DFT results

WC run on PtCu3Al6 (P3m1) (remark: doubtful: it includes the strain energy of another functional's geometry) finished: energy of formation = -0.39 eV/atom
PET-OMat-S (machine-learned potential) run on zinc silicon diphosphide (Aem2) finished: volume = 19.4 Å³/atom
AM05 run on Sc2Co2Zn (Immm) (remark: doubtful: it includes the strain energy of another functional's geometry) finished: energy of formation = -0.32 eV/atom
EAM (force field) run on TaCuAl (Imma) (remark: doubtful: it relaxed to a cell whose proportions differ from the given one's by over 8%) finished: shear modulus (Hill average) = 38.38 GPa, Young's modulus (Hill average) = 104.2 GPa, Poisson's ratio (Hill average) = 0.358, longitudinal speed of sound in a polycrystal = 4.188 km/s, transverse speed of sound in a polycrystal = 1.972 km/s, elastic Debye temperature = 266.6 K
PBEsol run on InGa2BP4 (R3m) finished: energy of formation = -0.11 eV/atom
r²SCAN run on ordered InGaSn0.5Ge0.5Se3 (Amm2) finished: density of states within about 0.4 eV of the Fermi level = 0.345 states/eV per atom
r2SCAN+SOC run on La3PtPd8 (R-3m) finished: energy of formation = -0.81 eV/atom
MACE-MPA-0 (machine-learned potential) run on Ga3In4As4Sb3 (R3m) finished: bulk modulus = 48 GPa
SevenNet-0 (machine-learned potential) run on W2CrRuN4 (P3m1) finished: volume = 10.3 Å³/atom
HISS run on UCo4Sn (F-43m) finished: density of states within about 0.2 eV of the Fermi level = 0.476 states/eV per atom
PBEsol run on In2CS (I-42d), +3% uniaxial strain along [110] finished: onset of strong absorption (10 per μm) = 2.200 eV, reflectance at 589 nm = 29.96 %, refractive index at 589 nm = 3.362, extinction coefficient at 589 nm = 0.419, refractive index at 193 nm = 1.719, extinction coefficient at 193 nm = 1.947
r²SCAN run on Zr2Ti2Mo3N7 (R3m) finished: volume = 10.5 Å³/atom
PET-OMat-S (machine-learned potential) run on Sc2Ir2Al (Immm) finished: volume = 18.0 Å³/atom
HSE06 run on In4C3 (R-3m) finished: density of states within about 0.2 eV of the Fermi level = 0.013 states/eV per atom
PBEsol run on Cu5PO4Te (P4/nmm) finished: hole mass (harmonic mean over directions) = 0.600 m_e
HSE06 run on lithium orthoantimonate (C2/m) finished: theoretical smallest direct gap = 4.386 eV